DFT results

At the PBEsol level, a neutral Ag-on-In antisite defect (Ag(In)) in silver indium telluride (AgInTe2) [R3m, no. 160] (28-atom supercell, elemental reference states) (remark: doubtful: it includes the strain energy of another functional's geometry) shows a formation energy of 0.94 eV.

At the r2SCAN+D3(BJ)-ATM level, ordered Hf0.5Zr0.5O2 [Pc, no. 7] shows a formation energy of -3.79 eV/atom.

According to PET-OMAD-S+D3(BJ) (machine-learned potential), a sheet of ordered InSe0.625S0.375 [Cm, no. 8] (1-layer) has a formation energy of -0.39 eV/atom.

At the HSE06 level, BiSbI6 [R3, no. 146] shows a calculated band gap of 2.74 eV.

According to PBEsol, a Ga dopant on a Ge site (Ga(Ge)) in cubic cobalt monogermanide (sublattice concentration 1/16) has a substitution energy of -0.14 eV.

At the HSE06+D3(BJ) level, a neutral In-site vacancy (V(In)) (site 1 of 3) in ordered In0.75Ga0.25N [P3m1, no. 156] (32-atom supercell) shows a net spin moment of the cell of 3 μB and a largest spin moment on one atom of 0.558 μB.

According to vdW-DF2, the (010) surface of SnGeO4 [Cmmm] (10.0 Å film) (remark: doubtful: it includes the strain energy of another functional's geometry) has a surface energy of 1.04 J/m2.

At the PBEsol level, the (11-20) surface of In3As2Sb [P3m1] (6.6 Å film) shows a mean distance to the nearest neighbour of 2.665 Å, a distance between the film's outermost nuclei of 5.236 Å and a shortest distance between two atoms of 2.617 Å.